LAK on r²SCAN geometries predicts that an In atom (neighbours O at 2.04, 2.10, 2.12, 2.21 and 2.24 Å; nearest metal In at 3.21 Å; 3.35 Å from the defect) at an O vacancy holding two H (charge +1; as two H on metals; the missing O was bonded to 3 In and 1 Zn; nearest metals In at 2.2 Å, In at 2.2 Å, In at 2.5 Å, Zn at 2.6 Å and In at 3.3 Å) in amorphous indium zinc oxide with an atomic In:Zn ratio of 2:1 (remark: a learned potential made the glass; the structure isn't a minimum in HSE06; this form is never the stable one in HSE06) has a net s spin on the atom (in its PAW sphere) of -0.001 electrons, a net p spin on the atom (in its PAW sphere) of 0.003 electrons and a net d spin on the atom (in its PAW sphere) of 0.002 electrons.

DD-PBE0 on HSE06 geometries predicts that a Co-for-Si substitution in 4H-SiC (space group P63mc, no. 186) (4H polytype, charge -2, spin 3/2, on the hexagonal site of Si, about C3v symmetry, nucleus: Si with 4 C at 1.83 to 1.90 Å, 3.07 Å from the atom with the most spin, mean of 3 alike) has a net spin on the atom (in its Voronoi cell) of 0.017 electrons.

LC-ωPBE-D3(BJ)/SMD//B3LYP-D4 predicts that Zr–O bond cleavage in Zr(OH)2F-OZr(OH)3 (a cluster model of ZrO2) by HF together with H3O⁺ in aqueous solution (via initial addition of the incoming ligand to the metal, 1 M etchant as a preformed complex, 3 added explicit waters) (remark: this method missed its lab check; the metal has fewer neighbors than in many solids, so may react far more easily than its film; the metal may hold too few waters; ωB97M-V's barriers on metals are below measured ones; forms with a further bridge, which can be much lower, were left out) has a Gibbs energy barrier at 25 °C (largest rise from the reactants or any minimum reached first) of 57.8 kJ/mol and a log10 of the Eyring rate per bond in s⁻¹ (25 °C, 1 mol/L of preassociated etchant) of 2.7.

LAK with a full core hole on r²SCAN geometries predicts that an O atom (neighbours Ga at 1.88 Å (which has 4 O), Zn at 2.00 Å (3 O), Zn at 2.10 Å (4 O), In at 2.18 Å (5 O); 2.97 Å from the defect) at an O vacancy (charge +2; the missing O was bonded to 1 In, 1 Ga and 2 Zn; nearest metals Zn at 2.2 Å, In at 2.5 Å, Ga at 2.7 Å, Zn at 3.0 Å and In at 3.5 Å) in non-crystalline InGaZnO4 formed by cooling at 3 kelvin per picosecond (spectrum broadened by 1 eV, photon energies calibrated using the experimental ZnO peak) (remark: not checked against measurements; a learned potential made the glass; includes a lasting rearrangement of the glass) has a peak cross-section of the O K-edge absorption (1st of 5 peaks) of 0.83 Mb, a peak cross-section of the O K-edge absorption (2nd of 5 peaks) of 1.03 Mb, a peak cross-section of the O K-edge absorption (3rd of 5 peaks) of 0.99 Mb, a peak cross-section of the O K-edge absorption (4th of 5 peaks) of 0.44 Mb and a peak cross-section of the O K-edge absorption (5th of 5 peaks) of 0.30 Mb.

HSE06 on r²SCAN geometries predicts that interstitial Ag in amorphous Na2Si2O5 (in charge state 0, mean value across supercells) (remark: not checked against measurements; a learned potential made the glass; an electronic state is unsure) has a barrier to migrate 10 Å from its lowest site of 1.09 eV.

LAK on r²SCAN geometries gives an O atom (bonded to 2 In and 1 Ga; 2.55 Å from the defect) at interstitial H (charge -1; as H on metal; nearest metals Ga at 1.5 Å, Ga at 2.1 Å, In at 2.8 Å, Ga at 2.8 Å and In at 2.9 Å) in amorphous indium gallium oxide with an atomic In:Ga ratio of 1:2 (remark: such values missed their lab check; a learned potential made the glass; usually not the lowest form at this charge) a quadrupole coupling C_Q of ¹⁷O of 4.99 MHz.

B2GP-PLYP-D3(BJ)//ωB97X-D3(BJ) gives the gas-phase dissociative ionization e⁻ + GaH(NMe2)2 → Ga(NMe2)2⁺ + H + 2 e⁻ (remark: not checked against measurements) a thermochemical threshold energy at 0 K of 9.56 eV.

r²SCAN on HSE06 geometries predicts that a Na-for-In substitution in bixbyite In2O3 (space group Ia-3, no. 206) (charge -1, spin 1/2, on the In site with 6 O at a mean 2.18 Å, about C1 symmetry, nucleus: In with 6 O at 2.13 to 2.25 Å, 2.22 Å from the atom with the most spin) (remark: this charge is never the stable one; the isotropic part lacks core polarization) has an isotropic ¹¹⁵In hyperfine coupling a of -77.2 MHz and an axial ¹¹⁵In hyperfine coupling b (A∥ = a + 2b) of -2.59 MHz.

HSE06 on r²SCAN geometries gives an O atom (bonded to 2 In and 1 Ga at 1.90 to 2.12 Å) in amorphous indium gallium oxide with an atomic In:Ga ratio of 1:1 (quenched sample no. 1, free of defects) (remark: such values missed their lab check; a learned potential made the glass) a quadrupole coupling C_Q of ¹⁷O of 4.87 MHz.

optB88-vdW//rev-vdW-DF2 gives the reaction Ti(N(CH3)2)4* → Ti(N(CH3)2)3* + N(CH3)2* on Si-terminated C54-TiSi2(111) precovered with 8.8 Cl per nm² (simulation cell of 1.82 nm² in the surface plane) (remark: the same calculation in rev-vdW-DF2 missed its lab check on clean surfaces' barriers; the surface itself rearranges; the layer rearranges into a higher form than its reference, and a lower one may exist; may include a further rebuilding of the surface; any barrier to entering the layer is left out; only an estimate, as no saddle converged) an energy of the transition state relative to the gas-phase reactant of -0.43 eV.

DD-PBE0 on HSE06 geometries predicts that a defect pair of an Al-for-Si substitution and an Al-for-Si substitution in quartz (SiO2) (space group P3221, no. 154) (charge -1, spin 1/2, about C1 symmetry, nucleus: Al with 4 O at 1.70 to 1.82 Å, part of the defect, 1.82 Å from the atom with the most spin) has a quadrupole coupling eQVzz/h of ²⁷Al of 11.6 MHz and a net spin on the atom (in its Voronoi cell) of -0.005 electrons.

r²SCAN+rVV10 predicts that Ti(OiPr)4 adsorbed on Ru(0001), with a quarter layer of O in hcp hollows (2×2) (coverage 0.57 per nm², intact) has a net Bader charge on the adsorbate of 0.15 e and a work function change on adsorption of -1.06 eV.